rev-vdW-DF2 gives the O penetration TS at ScSi(010) (Sc-terminated) (axes c < a < b, 1.7 O atoms/nm², between its most stable site up to 2.15 Å deep and that 2.15 to 4.3 Å deep) (remark: run without spin, though it may be magnetic) an O vibrational frequency (lower of two transverse modes, frozen lattice) of 421 cm⁻¹ and a higher of the two O vibrational frequencies perpendicular to the path (host atoms fixed) of 435 cm⁻¹.